First-principles data

Sc2Co3Sn2 (R3m)
functional: PET-OMat-S (machine-learned potential)
bulk modulus B: 117 GPa

Fe6BSi2 (P-62m)
functional: r²SCAN
bulk modulus B: 204 GPa

PdAu5Cu4 (Cmmm)
functional: EAM (force field)
bulk modulus B: 141 GPa

SrOs2O6 (P6_3/mcm)
functional: MACE-MPA-0 (machine-learned potential)
bulk modulus B: 84 GPa

Y3SiN (Pm-3m)
functional: r²SCAN
bulk modulus B: 101 GPa

Na2CdBr4 (Cmmm)
functional: SevenNet-l3i5 (machine-learned potential)
bulk modulus B: 15 GPa

SrCF (C2/m)
functional: r²SCAN
bulk modulus B: 58 GPa

Hf2Pd3Au4 (C2/m)
functional: PET-MAD-S 1.6 (machine-learned potential)
bulk modulus B: 159 GPa

Li2RaSiSe4 (I-42m), using the Li2RaGeSe4 cell parameters
functional: GGA-PBEsol
bulk modulus B: 33 GPa

YSeO3F (P-1)
functional: SevenNet-l3i5+D3(BJ) (machine-learned potential)
bulk modulus B: 44 GPa

B6As5Sb (Cm)
functional: PET-OMAD-S (machine-learned potential)
bulk modulus B: 127 GPa

Zr5Ga2C3 (R-3m)
functional: GGA-PBEsol
bulk modulus B: 147 GPa

NiIr7 (I4/mmm)
functional: SG4
bulk modulus B: 372 GPa

InGaAlSe3 (Cm)
functional: PET-OMat-S+D3(BJ) (machine-learned potential)
bulk modulus B: 25 GPa

Cd7Cu (Fmmm), using the Ag7Cu cell parameters
functional: PET-OMat-S (machine-learned potential)
bulk modulus B: 140 GPa

LaO2 (Fm-3m)
functional: GGA-PBEsol
bulk modulus B: 126 GPa